| Crystal | Space group | System | Theory | Remark | Result | measured |
|---|---|---|---|---|---|---|
| one added water molecule (whole or as two hydroxyls) in amorphous Ga-Zn oxide (Ga:Zn = 1:5) | - | at a site beside a void where it rests at charge 0 as two hydroxyls, with O bonded to Zn at 1.94 Å, Zn at 2.01 Å, Zn at 2.36 Å, and O bonded to Zn at 2.12 Å, Zn at 2.13 Å, Zn at 2.14 Å, Fermi level at the conduction band minimum, against water vapour | HISS | a learned potential made the glass; not checked against measurements, and a related check on crystals missed; without dispersion; one site in one model | formation energy of the defect in the 0 charge state -1.67 eV | - |
| gaseous Ti(OH)4 | - | name: tetrahydroxotitanium | ωB97M-V//ωB97X-D3(BJ) | - | Ti 3d character of the added electron's orbital in the geometry-optimised anion 79 %; O 2p character of the added electron's orbital in the geometry-optimised anion 6 %; fraction of the relaxed anion's excess-electron orbital outside the occupied free-atom shells 10 %; rms radius of the added electron's orbital at the anion equilibrium geometry 1.1 angstrom | - |
| a-InGaZnO4 model prepared by cooling at 3 K/ps | - | O atom (bonded to 3 Ga; 2.54 Å from the defect) at an O vacancy (charge +2; the missing O was bonded to 2 Ga and 1 Zn; nearest metals Ga at 1.9 Å, Ga at 2.0 Å, Zn at 2.7 Å, Zn at 2.8 Å and Zn at 3.2 Å) | r²SCAN | such values missed their lab check; a learned potential made the glass | C_Q(¹⁷O) 5.13 MHz; quadrupole asymmetry parameter η 0.46 | - |
| clean tungsten (110) surface | - | reaction RuCpEt(CO)2 → Ru(C5H5)(CO)2* + Et* (RuCpEt(CO)2 = dicarbonyl(cyclopentadienyl)(ethyl)ruthenium), 1.13 nm² surface unit cell, gas-phase pressure of 10 Pa | transition-state theory on rev-vdW-DF2//r2SCAN+rVV10 | this method missed its lab check on sticking probabilities; with estimated vibrations | log10(k/s⁻¹) from the adsorbed state at 250 °C 8.3 | - |
| diamond cubic Si | Fd-3m | interstitial Ru | DD-RSH-CAM | a lower state may be missing; less sure for a partly filled d or f shell; a charge may not be stable; this method missed its lab check | transition level ε(0/1+) measured from the VBM 0.06 eV; transition level ε(0/1+) measured down from the CBM 1.02 eV | Si (Fd-3m): defect level above the valence band 0.26 eV (single crystal, for Ru, donor, interstitial, DLTS), defect level above the valence band 0.26 eV (for Ru, donor, interstitial (uncertain)) |
| silanol-terminated SiO2 (α-cristobalite, (101) face) with 4.9 single ≡Si–OH sites per nm² | - | N atom (in C6H20HfN3O3Sn; bonded to 2 C, Sn and Hf) of the adsorbed product of the step Sn-O-H* + Hf(NMe2)4 → Sn-O-Hf(NMe2)3* + HNMe2 (earlier: SnCl4 binds at O-H and loses Cl as HCl, then H2O replaces the grafted group's Cl with OH, releasing HCl (three times)), θ = 0.61 nm⁻² | r2SCAN on r2SCAN+rVV10 geometries | the product may have lower forms | ground-state QTAIM charge of N -1.29 e; Bader atomic charge q(N) in the core-hole final state, hole charge counted -1.21 e; screening electrons gained by the adsorbate with the core hole (Bader count, which overstates charge transfer) 0.11 | - |
| amorphous phase of In-Ga-Zn-O with 1:3:6 cation stoichiometry | - | Zn atom (neighbours O at 1.96, 2.00 and 2.12 Å; H at 1.57 Å; nearest metal Zn at 2.73 Å; 1.57 Å from the defect) at an O vacancy holding two H (charge 0; as two H on metals; the missing O was bonded to 1 Ga and 3 Zn; nearest metals Zn at 2.0 Å, Zn at 2.1 Å, Ga at 2.6 Å, Zn at 2.8 Å and Zn at 3.3 Å) | r²SCAN | such values missed their lab check; a learned potential made the glass | ⁶⁷Zn quadrupole coupling C_Q (eQV_zz/h) -31.7 MHz; quadrupole asymmetry parameter η 0.62 | - |
| anatase TiO2 with 1 Ga for Ti and 1 Ta for Ti in 8 formula units | - | lowest arrangement found, stress-free, space group P-42m | HSE06 on r2SCAN+rVV10 geometries | not checked against measurements | computed bandgap energy 3.78 eV | - |